Computed values

Formula, Symmetry, Method, Average volume per atom [Å^3/atom]
Na3Ta3W8N16, R-3m, r²SCAN+rVV10, 11.1